Computed values

With HSE06-D3(BJ)//r²SCAN+rVV10, we obtain for the reaction Si-H* + VCl4 → Si-VCl3* + HCl (ligand exchange on a hydrogen-ended surface) on H-passivated Si(100)-(2×1), each dimer atom bonded to one H (1.18 nm² slab cell) (remark: not checked against measurements) a ΔE‡ (from the adsorbed state) of 1.13 eV, a ΔE‡ measured from the infinitely separated reactants of 0.64 eV, an activation energy of the reverse reaction starting from the adsorbed products of 0.53 eV and an overall kinetic barrier for reaction and desorption (largest cumulative climb between any state and a later one) of 1.13 eV.
Calculations on the reaction O-Mn(iPr-amd)* + H2S → O-Mn(SH)* + HiPr-amd (co-reactant's ligand exchange; following O-H* + Mn(iPr-amd)2 → O-Mn(iPr-amd)* + HiPr-amd; the grafted Mn is bonded to one O and one OH of the surface; iPr-amd = N,N'-diisopropylacetamidinato) on alpha-cristobalite SiO₂ (101) surface, single silanol coverage 4.9 /nm² (1.63 nm² slab cell) with RPBE//r²SCAN+rVV10 (remark: r2SCAN+rVV10 missed its lab check on barriers; a barrierless path may exist; a lower path may exist) yield a ΔE‡ (from the adsorbed state) of 0.32 eV, a ΔE‡ measured from the infinitely separated reactants of 0.22 eV, an activation energy of the reverse reaction starting from the adsorbed products of 1.11 eV and an overall kinetic barrier for reaction and desorption (largest cumulative climb between any state and a later one) of 0.44 eV.
Calculations on the etch step F2(g) → F (on a further Ge and a further Ge) + F (on the site's own Ge), with the surface's Ge-Ge parted (the first reaction of F2 near the Ge-Ge back bond of (*Ge)GeF3; once the site has reacted with 2 F2) on fluorine-passivated Ge(100)-2×1 surface with one fluorine atom on each dimer atom (periodic slab with a lateral area of 1.28 nm²) with r²SCAN+rVV10 (remark: this method missed its lab check on barriers; another bond may react more easily; no saddle was found) yield a reaction barrier relative to the initial structure of the pathway of 0.00 eV.